Task: estimate the RPBE on rescaled rev-vdW-DF2 geometries result for N in place of one Ni atom 4.3 Å below the Al-terminated NiAl(100) surface (N relaxes off the site) (remark: the same calculation in rev-vdW-DF2 missed its lab check on pure metals; the clean slab may be magnetic).
Answer: N-for-Ni substitutional energy with μ(N) = E(NH3, gas) − (3/2)E(H2, gas) and μ(Ni) = E(FM bulk Ni) per atom 2.62 eV

Q: What does rev-vdW-DF2 give for substitutional Al at a top-layer Si site of the Si-terminated tetragonal MoSi2(112) surface (remark: this method missed its lab check on pure metals)?
A: The reaction energy ΔE for host + Al(s) → Al-substituted host + Si(s) is -0.31 eV and the segregation energy ΔE_seg referenced to a like site 4.4 Å beneath the surface (negative values favour this site) is -0.48 eV.

Q: What does rev-vdW-DF2 give for substitutional F on the Ni site 4.4 Å below the Ni-terminated δ-Ni2Si(100) surface (b < a < c setting) (remark: this method missed its lab check on pure metals; the clean slab may be magnetic)?
A: The substitution energy with F referenced to HF(g) − ½ H2(g) and Ni to ferromagnetic bulk Ni is 3.01 eV.

Task: estimate the RPBE on rescaled rev-vdW-DF2 geometries result for a single S-for-W substitution 1.2 Å under the terminating Si plane of tetragonal WSi2(112) (S moves off-site on relaxation) (remark: the same calculation in rev-vdW-DF2 missed its lab check on pure metals; metastable, as the impurity lies over 1 eV lower away from the site).
Answer: energy to replace one tungsten atom with sulfur, using gaseous H2S minus H2 as the source and solid tungsten as the sink 2.69 eV and segregation energy ΔE_seg referenced to a like site 5.1 Å beneath the surface (negative values favour this site) -1.92 eV